Simulation summary

inverse spinel NFO (space group Imma, orthorhombic), transition: Curie by HSE06 fit to orders, Monte Carlo → Curie temperature by the fit to orders in HSE06 675 K [experimental value: NiFe2O4 (Fd-3m): Curie temperature 858 K (ferrimagnetic)]
LiCu7P16 (space group P1, triclinic), non-spin-polarized by r²SCAN → formation energy -0.20 eV/atom
HoB (space group Cmcm, orthorhombic) by RPA on RPBE's orbitals, for r2SCAN+D4's lowest face → surface energy by the RPA 0.93 J/m²
GeAsSe (space group P2221, orthorhombic) by HSE06 → calculated least direct gap 2.24 eV
wurtzite magnesium telluride(20-21) by r2SCAN+rVV10 (remark: perhaps lowered by a distortion) → surface energy 0.58 J/m2
Ta2V3Mn(01-15) (space group R-3m, rhombohedral), non-spin-polarized by r²SCAN → work function 4.04 eV
Bi4Si3O12 (space group I-43d) by r2SCAN, of the electrons alone, at long wavelengths → refractive index 1.983, birefringence 0.000 [experimental value: refractive index 2.05 (eulytine, at 589 nm)]
lithium strontium orthosilicate (space group P3121, trigonal) by r²SCAN → electronic permittivity by r2SCAN 2.83
Cu2MoO4(001) (space group Fddd, orthorhombic) by r²SCAN → ionization potential 5.48 eV
ZrNb2C2(0001) (space group P-3m1, trigonal) by r²SCAN → adsorption energy of H by r2SCAN -1.25 eV, adsorption energy of OH by r2SCAN -2.089 eV, adsorption energy of H less that of OH by r2SCAN 0.84 eV
BaAl4O7 (space group Pnma, orthorhombic) by r²SCAN → bulk modulus 39 GPa
Mg5CdO6(10-1) (space group C2/m, monoclinic) by r2SCAN+rVV10 → semilocal electron affinity 1.28 eV, semilocal ionisation energy 4.94 eV